DFT results

formula  space group  case  theory  remark  result  experiment
AlIn3O6  R3  -  SevenNet-l3i5 (machine-learned potential)  -  bulk modulus B0 164 GPa  -
LaPt3Ga2  P6/mmm  +3% biaxial strain in the (0001) plane  r2SCAN+rVV10  -  mean density of states in a window of roughly ±0.2 eV centred on EF 0.387 states/eV per atom; strain-induced change in total energy 26.31 meV atom⁻¹; half-trace of the in-plane stress tensor (compression negative) 7.444 GPa  -
Na3NbO8  I-42m  -  PET-OMAD-S (machine-learned potential)  -  volume 12.3 Å³ per atom  -
C15 HfNi2  Fd-3m  -  r2SCAN  -  density of states at the Fermi energy 0.552 states/eV per atom  -
Fe5Ni2Pt  Pm  at 6 GPa  r2SCAN  -  calculated band gap 0.00 eV  -
aluminium arsenide  -  -  GW (G₀W₀@LDA)  -  calculated band gap 1.92 eV  band gap = 2.2 eV (298 K)
Al3AsN2  P3m1  on the lattice of Al3N2P  PBE  -  average nearest-neighbor distance 1.970 angstrom; mean As-site bond distance (CN = 4) 2.346 angstrom  -
titanium orthosilicate  P2  -  rigid-ion Morse (force field)  without LO-TO splitting  top zone-centre optical mode 1028 cm-1  -